{"compound": "a-HfSiO₄/AuTc interface", "method": "r²SCAN", "remark": "a learned potential made the glass", "vacuum work function of the separated metal slab [eV]": 4.72, "unrelaxed interfacial separation energy per unit area [J/m^2]": 0.467}